beta-W, uniaxially strained by -1% along [111] by AM05 (remark: doubtful: the average over energy may be far from the value at the Fermi level itself, and can even change the other way) -> density of states N(E) averaged over approximately EF ± 0.2 eV 0.357 states/eV per atom
InAuAs2 (space group C2/m), (001) in-plane biaxial strain of -1.6% by PBEsol -> density of states N(E) averaged over approximately EF ± 0.2 eV 0.236 states/eV per atom, mean Fermi velocity ⟨vF⟩ 9.426 10⁵ m/s, strain energy 4.371 meV atom⁻¹, average in-plane normal stress (+ tensile, − compressive) -1.910 GPa